{"formula": "thermal ALD of Pt on Pt(111) from Pt(CH3)2(cod), then O2, then CH3OH", "case": "doses: 10 Pa for 2 s then 100 Pa for 10 s then 100 Pa for 10 s, with 5 s purges, cod: 1,5-cyclooctadiene", "xc": "a mean-field microkinetic model on rev-vdW-DF2 (worse than guessing on published processes)", "remark": "this model missed its lab check; depends on steps whose barriers are unknown; the precursor already loosens a ligand as it lands; the model has no sink for the precursor's carbon, so any that stays limits growth; no growth of Pt, with solid C favoured; that may be false, as this functional puts deposition too far uphill", "net growth per cycle (GPC) of Pt at 100 °C [atoms/nm²]": 0.00}